Calculated properties

crystal, symmetry, system, expt., method, remark, result
FeSbO3, R3m, -, -, "r2SCAN+U fit to orders, Monte Carlo", -, Néel temperature from energy mapping 470 K
UNpCl8, I-4, -, -, r2SCAN+U, -, maximum atomic magnetic moment μ_max 2.90 μB; volume magnetization μ0M 0.23 T; ferromagnetic stabilization energy relative to the lowest competing magnetic order 1 meV per magnetic atom
Rb2MoO4, C2/m, -, "density = 3.877 g/cm³ (I, monoclinic, X-ray powder diffraction)", r2SCAN+rVV10, -, calculated density 4.01 g/cc; formation energy ΔEcp relative to the most competing phases -146 meV per atom; energy of cohesion 5.02 eV per atom
TiMoCN, R3m, -, -, r2SCAN, -, atomic volume 10 A^3/atom
Ba5(S3)(HF2)2F6, P1, start: HSE06, -, derived from G0W0 from HSE06, -, ΔEg (G₀W₀ − HSE06) 1.52 eV
claudetite (As₂O₃), P2₁/c, -, "As2O3 (amorphous): shear modulus = 4.5 GPa, Young's modulus = 11.9 GPa", r2SCAN+rVV10, -, shear modulus μ 16 GPa; Young's modulus (Y) 38 GPa
LuOCl, P4/nmm, -, -, r2SCAN, -, atomic volume 16 A^3/atom
Be₄MoO₃N₂, P3m1, -, -, r2SCAN, -, bulk modulus B0 247 GPa
SnS, Ama2, -, "SnS (phase not stated): band gap = 1.1 eV (indirect, bulk)", r2SCAN+rVV10, -, calculated band gap 0.4 eV
Lu₃PdAl₅, P6̄2m, -, -, r2SCAN, -, calculated band gap 0.0 eV
TmAgTe2, P-3m1, -, -, HSE06, 4f levels left out, calculated direct band gap 1.87 eV
CdI2-type SiS2, P-3m1, -, -, r2SCAN+rVV10, -, net spin moment 0.0 μB per atom